With r²SCAN+rVV10, we obtain for Hg2BrF (Cm) an electron band mass of 0.58 m0.
Calculations on RbAgScBr5 (C2/c) with r²SCAN+rVV10 yield an electron band mass of 1.50 m0.
Calculations on RbNd(CO3)2 (C2/c) with r²SCAN yield an electron band mass of 1.20 m0.
Calculations on HgB2C8N8 (P-3m1) with r²SCAN+rVV10 yield an electron band mass of 1.40 m0.
Calculations on CsW3Br3Cl4 (P-31c) with r²SCAN+U+rVV10 yield an electron band mass of 5.50 m0.
With r²SCAN, we obtain for BiAl2SbO8 (Cmmm) an electron band mass of 0.26 m0.
With r²SCAN, we obtain for Fr2NaGa3F12 (R-3m) an electron band mass of 0.49 m0.
Calculations on AuSbSe (Pca2_1) with r²SCAN+rVV10 yield an electron band mass of 0.26 m0.
With r²SCAN, we obtain for Be3(AsO4)2 (C2/c) an electron band mass of 0.57 m0.
Calculations on Sr5Si2As6 (Pbam) with r²SCAN+rVV10 yield an electron band mass of 0.24 m0.
Calculations on GdNHBr (P6_3mc) with r²SCAN+rVV10 yield an electron band mass of 29.00 m0.
Calculations on Cs2NaBi (Cmcm) with r²SCAN+rVV10 yield an electron band mass of 0.17 m0.
With r²SCAN+rVV10, we obtain for Cs2Li2PuS4 (C2/m) an electron band mass of 10.00 m0.
With r²SCAN+rVV10, we obtain for C3H10ClNO3 (P2_12_12_1) an electron band mass of 7.70 m0.
Calculations on Na6SnCl8 (Fm-3m) with r²SCAN+rVV10 yield an electron band mass of 0.85 m0.
With r²SCAN, we obtain for Ag3Br2F (Cmc21) an electron band mass of 0.27 m0.
Calculations on Ca2Pt3O8 (C2/m) with r²SCAN yield an electron band mass of 2.10 m0.
With r²SCAN+U, we obtain for CoSc2SnO6 (R3) an electron band mass of 0.60 m0.
With r²SCAN, we obtain for Cs2KBO3 (C2) an electron band mass of 0.53 m0.
With r²SCAN+rVV10, we obtain for CsK2SbS4 (I-42m) an electron band mass of 1.30 m0.
With r²SCAN+U, we obtain for CaWF6 (R-3) an electron band mass of 17.00 m0.
With r²SCAN, we obtain for CuMg(SO4)2 (P21/c) an electron band mass of 12.00 m0.
With r²SCAN, we obtain for CsLaTa2O7 (P4/mmm) an electron band mass of 0.57 m0.
Calculations on Cs3AsSe4 (Pnma) with r²SCAN+rVV10 yield an electron band mass of 1.20 m0.
Calculations on SrCu2O2 (I4_1/amd) with r²SCAN yield an electron band mass of 0.46 m0.
Calculations on Li2EuGeO2S2 (C2) with r²SCAN yield an electron band mass of 0.78 m0.
Calculations on berthierite (FeSb2S4) (Pnma) with r²SCAN yield an electron band mass of 1.70 m0.
Calculations on Cs2HgPb (Cmcm) with r²SCAN yield an electron band mass of 0.68 m0.
Calculations on Fr3LaNb2O8 (P-3m1) with r²SCAN yield an electron band mass of 0.42 m0.
Calculations on Li2TlAgCl6 (R3) with r²SCAN yield an electron band mass of 0.72 m0.
With r²SCAN, we obtain for FeGeOTe (P2_12_12_1) an electron band mass of 0.21 m0.
With r²SCAN+U+rVV10, we obtain for SnV3Cl8 (R-3m) an electron band mass of 4.40 m0.